The reaction Mn* + 2 Cl* + 2 NMe3(g) → Mn vacancy + MnCl2(NMe3)2(g) at a top Mn atom (originally bonded to 5 Cl) on (10-14) facet of MnCl2 (1.58 nm² cell) was studied in RPBE//r²SCAN+rVV10 (remark: not checked against measurements), where its overall reaction energy per atom removed equals -0.12 eV.
Within HSE06-D3(BJ)//r²SCAN+rVV10, the etch reaction MgCl2(s) + 2 SMe2(g) → MgCl2(SMe2)2(g) of MgCl2 in its bulk form (space group R-3m) (remark: only r2SCAN+rVV10 has a lab check's verdict) is found to have an overall reaction energy per atom removed of 0.80 eV.
Within ωB97M-V//r²SCAN+rVV10, the reaction Cu* + Cl* + PMe3(g) → Cu vacancy + CuCl(PMe3)(g) at a top Cu atom (originally bonded to 3 Cl) on (110) facet of CuCl (1.60 nm² cell) (remark: not checked against measurements; the whole slab distorted, so it may not be the real surface) is found to have an overall reaction energy per atom removed of 0.52 eV.
The etch reaction InF3(s) + Hdmae(g) → InF2(dmae)(g) + HF(g) (dmae = 2-dimethylaminoethoxide) of InF3 in its bulk form (space group R-3c) was studied in r²SCAN+rVV10, where its overall reaction energy per atom removed equals 2.76 eV.